{"formula": "CCCHCHCCHO* + O* → CCCHCHCCO* + OH* step on the (111) surface of Mo", "xc": "rev-vdW-DF2", "remark": "this method missed its lab check", "activation energy relative to the separately adsorbed reactants [eV]": 1.05}
{"formula": "*CH3CHCH → *CH3CCH + *H over Rh(111)", "xc": "rev-vdW-DF2", "remark": "not checked against measurements", "ΔE_r (each adsorbed species calculated separately) [eV]": -0.45}
{"formula": "Ta", "sg": "Im-3m, no. 229", "case": "(6 5 -1)-oriented surface, miscut from (110), without reconstruction", "xc": "DFT (PBEsol)", "remark": "not checked against measurements", "work function Φ [eV]": 4.54}
{"formula": "dissociative attachment process e + P2H4 → H⁻ + PH2PH in the gas phase", "case": "parent molecule: diphosphane", "xc": "ωB97M-V//ωB97X-D3(BJ)", "remark": "not checked against measurements", "thermochemical threshold E_th(0 K) [eV]": 2.58}